Simulation summary

The reaction C7H18NSi* + H2O → SiMe3(NEt2) + OH* at a full inhibitor layer of (diethylamino)trimethylsilane (bound by SiMe3(NEt2) → SiC7H18N* + ½ H2; 1.9 per nm²) on bare Ru(0001) slab (A = 1.57 nm² per cell) was studied in rev-vdW-DF2//r2SCAN+rVV10 (remark: r2SCAN+rVV10 missed its lab check on layers' densities and losses), where its TS energy relative to separated reactants equals 0.69 eV and its reaction energy with the products still adsorbed, referenced to the separated reactants equals -0.41 eV.
The reaction N-H* + HfCl4 → N-HfCl3* + HCl at a full inhibitor layer of pinacolborane (bound by HBpin + H* → BC6H12O2* + H2; 1.7 per nm²) on a-Si3N4 with 4.3 NH2/nm² and 4.3 NH/nm² (A = 1.16 nm² per cell) was studied in rev-vdW-DF2//r2SCAN+rVV10 (remark: not checked against measurements; an unconfirmed saddle; its edge-sharing tetrahedra may be unusually reactive; one patch of a glass that a learned potential made; the slab has a lower form), where its TS energy relative to separated reactants equals -0.14 eV, its activation barrier from the adsorbed state equals 1.16 eV and its change in transition-state energy on inhibition, inhibited minus uninhibited, most favourable site on each surface equals 0.93 eV.
The reaction Co(CO)3(NO) → Co(CO)2(NO)* + CO* at a full inhibitor layer of butanethiol (bound by BuSH → C4H9S* + ½ H2; 6.1 per nm²), less one molecule per cell, on bare Cu(111) slab (A = 1.48 nm² per cell) was studied in optB88-vdW//r2SCAN+rVV10 (remark: not checked against measurements; the inhibitors move aside, over an unknown barrier; the top may be a constrained point on the way into the layer), where its TS energy relative to separated reactants equals 0.97 eV and its change in transition-state energy on inhibition, inhibited minus uninhibited, most favourable site on each surface equals 1.40 eV.
The reaction MoO2Cl2 → MoO2Cl* + Cl* at a full inhibitor layer of butanethiol (bound by BuSH → C4H9S* + ½ H2; 5.0 per nm²), less one molecule per cell, on Mo(110) with a (2×1) overlayer of 0.5 ML O in threefold hollow sites (A = 1.82 nm² per cell) was studied in optB88-vdW//r2SCAN+rVV10 (remark: not checked against measurements; from a constrained structure, not a true saddle; the reference layer relaxed to a lower form; the top may be a constrained point on the way into the layer), where its TS energy relative to separated reactants equals -0.28 eV and its change in transition-state energy on inhibition, inhibited minus uninhibited, most favourable site on each surface equals 1.46 eV.
Within rev-vdW-DF2//r2SCAN+rVV10, the reaction Hf(MeCp)2Me(OMe) → C14H19HfO* + H* (by C-H scission; Hf(MeCp)2Me(OMe) = methoxo(methyl)bis(methylcyclopentadienyl)hafnium) at a full inhibitor layer of aniline (bound by aniline → C6H6N* + ½ H2; 2.7 per nm²) on bare W(110) (1.48 nm² cell) (remark: not checked against measurements) is found to have a TS energy relative to separated reactants of 0.18 eV, an activation barrier from the adsorbed state of 1.03 eV, a change in transition-state energy on inhibition, inhibited minus uninhibited, most favourable site on each surface of 2.57 eV and a reaction energy with the products still adsorbed, referenced to the separated reactants of -0.70 eV.
Within r2SCAN+rVV10, the reaction O-H* + MoO2Cl2 → O-MoO2Cl* + HCl at a full inhibitor layer of (dimethylamino)dimethyl(3,3,3-trifluoropropyl)silane (bound by SiMe2(C2H4CF3)(NMe2) + H* → SiC5H10F3* + C2H7N; 2.1 per nm²) on amorphous SiO2 with 4.1 OH per nm² (1.45 nm² cell) (remark: not checked against measurements; an unconfirmed saddle; one patch of a glass that a learned potential made; the slab has a lower form) is found to have a TS energy relative to separated reactants of 0.31 eV and an activation barrier from the adsorbed state of 0.86 eV.
The reaction [C2H5O]* + Ru(chd)(CO)3 → [C2H5O]Ru(chd)(CO)2* + CO (Ru(chd)(CO)3 = tricarbonyl(1,3-cyclohexadiene)ruthenium) at a full inhibitor layer of ethanol (bound by EtOH → C2H5O* + ½ H2; 6.7 per nm²), less one molecule per cell, on bare (100) face of TiN (A = 1.78 nm² per cell) was studied in rev-vdW-DF2//r2SCAN+rVV10 (remark: not checked against measurements; from a constrained structure, not a true saddle), where its TS energy relative to separated reactants equals 3.33 eV and its activation barrier from the adsorbed state equals 3.89 eV.
The reaction O-H* + ZrCl4 → O-ZrCl3* + HCl at a full inhibitor layer of butanethiol (bound by BuSH + OH* → C4H9S* + H2O; 3.3 per nm²), less one molecule per cell, on amorphous HfO2 with 6.7 OH per nm² (1.19 nm² cell) was studied in ωB97M-V//r2SCAN+rVV10 (remark: not checked against measurements; an unconfirmed saddle; one patch of a glass that a learned potential made), where its TS energy relative to separated reactants equals -0.75 eV, its activation barrier from the adsorbed state equals 1.07 eV and its change in transition-state energy on inhibition, inhibited minus uninhibited, most favourable site on each surface equals 0.91 eV.
The reaction O-H* + Hf(NMe2)4 → O-Hf(NMe2)3* + HNMe2 (Hf(NMe2)4 = tetrakis(dimethylamido)hafnium) at a full inhibitor layer of butanethiol (bound by BuSH + OH* → C4H9S* + H2O; 5.8 per nm²) on hydroxylated hexagonal La2O3(0001), with 10.0 OH per nm² (1.20 nm² cell) was studied in HSE06-D3(BJ)//r2SCAN+rVV10 (remark: not checked against measurements; from a constrained structure, not a true saddle; the slab has a lower form; the surface has many forms, and lower ones may exist), where its TS energy relative to separated reactants equals 9.87 eV, its activation barrier from the adsorbed state equals 10.48 eV and its change in transition-state energy on inhibition, inhibited minus uninhibited, most favourable site on each surface equals 11.79 eV.
Within r2SCAN+rVV10, the reaction N-H* + Hf(NMe2)4 → N-Hf(NMe2)3* + HNMe2 (Hf(NMe2)4 = tetrakis(dimethylamido)hafnium) at a full inhibitor layer of butanethiol (bound by BuSH + NH2* → C4H9S* + NH3; 3.4 per nm²), less one molecule per cell, on NH2/H-terminated Si(100)-(2×1) (one of each per dimer, all NH2 on the same side of the dimer row) (A = 1.18 nm² per cell) (remark: not checked against measurements; an unconfirmed saddle) is found to have a TS energy relative to separated reactants of -0.01 eV and an activation barrier from the adsorbed state of 0.84 eV.
Within HSE06-D3(BJ)//r2SCAN+rVV10, the reaction O-[C3H9Si]* + TiCl4 → O-TiCl3* + [C3H9Si]Cl at a full inhibitor layer of (dimethylamino)trimethylsilane (bound by SiMe3(NMe2) + H* → SiC3H9* + C2H7N; 3.4 per nm²), less one molecule per cell, on amorphous TiO2 with 4.1 OH per nm² (1.46 nm² cell) (remark: not checked against measurements; one patch of a glass that a learned potential made) is found to have a TS energy relative to separated reactants of 0.05 eV, an activation barrier from the adsorbed state of 1.27 eV, a reaction energy with the products still adsorbed, referenced to the separated reactants of -0.38 eV and a reaction energy including product desorption, relative to the separated reactants of -0.18 eV.
Within rev-vdW-DF2//r2SCAN+rVV10, the reaction Hf(NMe2)4 → Hf(NMe2)3* + NMe2* (Hf(NMe2)4 = tetrakis(dimethylamido)hafnium) at a full inhibitor layer of butanal (bound by butanal → C4H7O* + ½ H2; 6.1 per nm²) on bare Co(0001) slab (A = 1.47 nm² per cell) (remark: not checked against measurements; a structure isn't fully relaxed; from a constrained structure, not a true saddle) is found to have a TS energy relative to separated reactants of 5.69 eV and an activation barrier from the adsorbed state of 6.20 eV.